Computed values

formula; space group; system; theory; isotropic ¹³C hyperfine coupling constant [MHz]; dipolar ¹³C hyperfine coupling constant T (A∥ = a_iso + 2T) [MHz]; N↑ − N↓ in the atom's Voronoi cell [electrons]
cubic diamond (C); -; substitutional tin neighboring substitutional oxygen, charge +1, spin 1/2, about Cs symmetry, nucleus: C with 4 C at 1.53 to 1.54 Å, 3.7 Å from the atom with the most spin, mean of 2 alike; PBEsol on HSE06 geometries; 11.0; 1.57; 0.011
3C-SiC; F-43m, #216; vacant silicon site neighboring a carbon-on-silicon antisite defect, 3C polytype, charge -1, spin 3/2, about Cs symmetry, nucleus: C with 3 Si at 1.83 Å, 3.62 Å from the atom with the most spin; PBEsol on HSE06 geometries; 38.7; 14.5; 0.515